{"formula": "SiO2(101) surface (α-cristobalite) bearing 4.9 OH/nm² as single silanols", "case": "reaction O-MoCl4* + Si2H6 → O-MoHCl3* + SiH2(SiH3)Cl (ligand swap with a co-reactant; following O-H* + MoCl5 → O-MoCl4* + HCl; the grafted Mo is bonded to one O of the surface), 1.63 nm² slab cell", "xc": "rev-vdW-DF2//r²SCAN+rVV10", "remark": "not checked against measurements", "activation barrier (from the adsorbed state) [eV]": 0.68, "transition-state energy (relative to the separated reactants) [eV]": 0.38, "reverse barrier (from the adsorbed products) [eV]": 0.75, "overall barrier (largest rise from any state to a later one, desorption included) [eV]": 0.68}
{"formula": "otherwise saturated H/Si(001)-(2×1) surface", "case": "reaction B(CH3)3(g) → B(CH3)2* + CH3* (dissociative adsorption) at the two atoms of one dimer (bare Si and bare Si), periodic cell with a 2.36 nm² cross section", "xc": "RPBE//r²SCAN+rVV10", "remark": "r2SCAN+rVV10 missed its lab check on barriers", "activation barrier (from the adsorbed state) [eV]": 0.20, "transition-state energy (relative to the separated reactants) [eV]": 0.46, "reverse barrier [eV]": 1.82, "overall barrier (largest rise from any state to a later one) [eV]": 0.46}